Q: What does rVV10 give for a neutral Mo vacancy (site 3 of 3) in WMo3S3Te5 [Cm] (24-atom cell, from the pure elements)?
A: The E_form is 4.01 eV.

Q: What does PET-OMat-S (machine-learned potential) give for the neutral Ta vacancy in tetragonal ZrTaC2 [P4/mmm, tetragonal] (pure-element reservoirs, 32-atom supercell)?
A: The E_form is 5.44 eV.

Task: estimate the PET-OMat-S (machine-learned potential) result for a neutral As vacancy in NaZnAs [P4/nmm] (24-atom cell, from the pure elements).
Answer: E_form 1.98 eV

Q: What does PBEsol give for a neutral Zn-on-Cd antisite (site 1 of 2) in monoclinic Mg2Cd2ZnTe5 [Cm, monoclinic] (pure-element reservoirs, 30-atom supercell)?
A: The E_form is 0.02 eV.

Task: estimate the PBEsol result for the neutral Hf vacancy (site 2 of 2) in tetragonal ordered Hf0.75Zr0.25O2 [I-42m, tetragonal] (pure-element reservoirs, 24-atom supercell).
Answer: E_form 17.06 eV

Task: estimate the PBEsol result for the neutral Pt vacancy in trigonal Na2PtC2 [P-3m1, trigonal] (pure-element reservoirs, 30-atom supercell) (remark: doubtful: it includes the strain energy of another functional's geometry).
Answer: E_form 1.72 eV

Task: estimate the r2SCAN+D3(BJ)-ATM result for a neutral H vacancy in Cu2H [C2/m] (36-atom cell, H-rich) (remark: doubtful: it includes the strain energy of another functional's geometry).
Answer: E_form -0.20 eV

Q: What does PBEsol+D3(BJ) give for a neutral Li interstitial in orthorhombic InGaPSb [Pmm2, orthorhombic] (pure-element reservoirs, 32-atom supercell) (remark: doubtful: it includes the strain energy of another functional's geometry)?
A: The E_form is -0.54 eV.

Q: What does PBEsol give for a neutral Ir-on-Ti antisite in orthorhombic TiRuIrAl [Cmm2, orthorhombic] (in-plane strain: +3.6% biaxial, plane: (110), cell size: 32 atoms, μ_i = μ_i(pure element))?
A: The E_form is 2.39 eV.

Q: What does PBEsol give for the neutral Na vacancy in rocksalt NaF [Fm-3m, cubic] (supercell of 32 atoms, under fluorine-rich conditions)?
A: The E_form is 0.76 eV.

Task: estimate the LDA result for the neutral Ca vacancy in tetragonal CaC2 [I4/mmm, tetragonal] (supercell of 48 atoms, under calcium-rich conditions) (remark: doubtful: it includes the strain energy of another functional's geometry).
Answer: E_form 8.62 eV

Q: What does PET-OMat-S (machine-learned potential) give for a neutral N vacancy (next to 6 Ti) in ZrTiN2 [R-3m] (32-atom cell, from the pure elements)?
A: The E_form is 2.59 eV.